First-principles data

When AlAg in P4/nmm is calculated with DFT-PBE (remark: doubtful: it includes the strain energy of another functional's geometry), the formation energy per atom is -0.06 eV atom⁻¹.